Computed values

| compound | space group | system | theory | remark | result | measured |
|---|---|---|---|---|---|---|
| intermetallic SrCoCuZn | R3m | - | HSE12s | - | volume 23 Å³ per atom | - |
| TaNbBiO$_{7}$F | Amm2 | - | DFT-r2SCAN | - | volume 13 Å³ per atom | - |
| Sc$_{4}$Zr$_{2}$Al$_{2}$SiC | I4/mmm | -2.4% uniaxial strain along [100] | PET-OMat-S (machine-learned potential) | - | volume 21 Å³ per atom | - |
| strontium calcium palladium oxide (SrCaPd$_{2}$O$_{6}$) | Amm2 | - | TASK | doubtful | mean electron mass 1.29 electron masses | - |
| barium chromium niobium oxide (Ba$_{2}$CrNbO$_{6}$) | Fm$\bar{3}$m | -0.8% uniaxial strain along [111] | DFT-PBEsol | not the ground state; doubtful | hole mass (harmonic mean over directions) 2.760 m_e | - |
| Cu$_{2}$Te (copper(I) telluride) | Cmcm | +1% biaxial strain in the (010) plane | r2SCAN+D4+SOC | - | calculated band gap 0.0 eV | unstrained Cu2Te (phase not stated): optical gap = 1.08 eV |
| intermetallic Hf$_{2}$Ni$_{3}$CuAl$_{2}$ | P3m1 | at 3 GPa | DFT (LDA) | - | density of states within about 0.2 eV of the Fermi level 0.446 states/eV per atom | - |
| In$_{5}$GaN$_{3}$As$_{3}$ | P3m1 | at 20 GPa | DFT-r2SCAN | - | volume 15 Å³ per atom | - |
| intermetallic TiTaCo$_{4}$Ni$_{2}$ | Pmm2 | - | EAM (force field) | without LO-TO splitting | top optical phonon 331 cm⁻¹ | - |
| intermetallic Nb$_{2}$Fe$_{3}$Mo | R$\bar{3}$m | - | SevenNet-0 (machine-learned potential) | - | elastic constant C44 54.00 GPa; Poisson's ratio (Hill average) 0.350; longitudinal speed of sound in a polycrystal 5.379 km/s; transverse speed of sound in a polycrystal 2.582 km/s; elastic Debye temperature 356.7 K | - |
| yttrium platinum germanide (YPt$_{2}$Ge$_{2}$) | I4/mmm | - | DFT-HSE06 | - | volume 18 Å³ per atom | - |
| ScHSSe | Cmc21 | - | HSE06+D3(BJ) | doubtful: it includes the strain energy of another functional's geometry | energy of formation -1.3 eV per atom | - |
| cadmium zinc oxide (CdZn$_{4}$O$_{5}$) | Immm | - | BEEF-vdW | doubtful | hole mass (harmonic mean over directions) 1.059 m_e | - |
| C$_{16}$H$_{11}$N$_{3}$ | P$\bar{1}$ | - | HLE16 | doubtful | mean electron mass 8.40 electron masses | - |
| Ti2PbN | R-3m | - | r2SCAN+SOC | - | volume 15 Å³ per atom | - |
| intermetallic Pt$_{3}$Ni$_{2}$ | P$\bar{1}$ | spins ferromagnetic | DFT (LDA) | - | density of states within about 0.2 eV of the Fermi level 1.705 states/eV per atom; spin polarisation near the Fermi level -41.37 %; largest spin moment on one atom 0.723 μB | - |